formula	space group	system	functional	result
CdHg<sub>2</sub>PbSe<sub>4</sub>	No. 121	-	DFT-LDA	mean electron mass 0.21 electron masses
HfRuSi	Pnma	(100) surface, 6.4 Å film	r²SCAN	surface energy 2.76 J/m²
(110) CN<sub>3</sub>Nb<sub>2</sub>Ti<sub>2</sub> surface	No. 123	8.6 Å film	r²SCAN	mean distance to the nearest neighbour 2.109 Å; distance between the film's outermost nuclei 6.794 Å; shortest distance between two atoms 2.005 Å
(0001) CdO surface	No. 194	4.7 Å film	r2SCAN+rVV10	electron affinity 4.63 eV